Compound & Space group & Method & Real part of the dielectric constant at a wavelength of 633 nm & Imaginary relative permittivity (2nk) at 633 nm \\
\hline
Bi6AsO12 & R-3, #148 & r²SCAN & 5.2 & 0.52 \\